Relaxed structures from a DFT study of the gas-phase protolysis Nb(CH3O)5 + HCOOH → Nb(CH3O)4(HCOO) + CH3OH

They can include metastable forms and fragments. Learned potentials proposed many of the starting structures.

A free molecule (5 C, 13 H, 1 Nb and 6 O atoms, singlet), relaxed in ωB97X-D3(BJ):
25
pbc="F F F"
Nb 0.059 0.252 -0.108
C -1.828 1.814 -1.933
H -2.401 1.272 -2.703
H -2.457 1.945 -1.036
H -1.552 2.805 -2.33
O -0.66 1.093 -1.616
C -2.344 0.266 1.914
H -2.99 -0.494 1.441
H -1.852 -0.18 2.795
H -2.975 1.106 2.249
O -1.387 0.732 1.004
C 2.715 1.544 0.668
H 3.079 1.365 1.693
H 3.004 2.563 0.362
H 3.18 0.814 -0.016
O 1.312 1.426 0.636
C 1.868 -2.047 -1.251
H 2.709 -1.991 -1.962
H 2.229 -2.5 -0.311
H 1.085 -2.694 -1.682
O 1.366 -0.762 -1.017
O -1.085 -1.691 -0.245
C -0.548 -2.117 0.814
H -0.81 -3.121 1.2
O 0.285 -1.401 1.432

The products' complex (6 C, 17 H, 1 Nb and 7 O atoms, singlet), relaxed in ωB97X-D3(BJ):
31
pbc="F F F"
Nb 0.546 0.438 0.016
C 1.61 -1.71 -1.984
H 2.03 -2.431 -1.261
H 2.307 -1.619 -2.834
H 0.646 -2.099 -2.353
O 1.439 -0.457 -1.383
C -0.057 2.128 -2.436
H 0.656 1.48 -2.974
H -1.074 1.915 -2.807
H 0.181 3.183 -2.646
O 0.016 1.897 -1.05
C 2.328 1.719 2.146
H 3.015 1.073 2.718
H 1.402 1.868 2.729
H 2.813 2.696 1.987
O 2.042 1.124 0.905
C -1.271 0.082 2.522
H -1.966 0.769 3.034
H -0.534 -0.289 3.255
H -1.846 -0.785 2.15
O -0.634 0.754 1.472
C -2.575 0.04 -0.803
H -2.473 1.127 -0.923
H -3.01 -0.164 0.188
H -3.24 -0.359 -1.585
O -1.279 -0.542 -0.927
O 0.678 -1.496 0.936
C 0.042 -2.6 0.856
H 0.449 -3.418 1.489
O -0.957 -2.826 0.158
H -1.286 -1.499 -0.597

The reactants' complex (6 C, 17 H, 1 Nb and 7 O atoms, singlet), relaxed in ωB97X-D3(BJ):
31
pbc="F F F"
Nb -0.662 0.071 0.524
C -3.681 0.831 0.236
H -3.518 0.992 -0.845
H -4.377 -0.016 0.369
H -4.143 1.733 0.671
O -2.458 0.569 0.866
C -0.237 0.751 -2.453
H 0.819 0.466 -2.328
H -0.293 1.832 -2.659
H -0.657 0.208 -3.316
O -0.998 0.446 -1.301
C 1.345 1.535 2.397
H 2.028 0.675 2.31
H 1.072 1.681 3.454
H 1.861 2.432 2.025
O 0.175 1.314 1.638
C 1.441 -1.784 -0.673
H 1.169 -2.633 -0.023
H 0.879 -1.871 -1.619
H 2.515 -1.828 -0.912
O 1.142 -0.566 -0.016
C -2.118 -2.42 1.508
H -1.871 -3.103 2.337
H -2.469 -3.019 0.651
H -2.927 -1.743 1.829
O -0.966 -1.688 1.152
O 3.297 0.467 -2.392
C 3.653 1.151 -1.462
H 4.49 1.878 -1.528
O 3.124 1.152 -0.247
H 2.367 0.487 -0.195
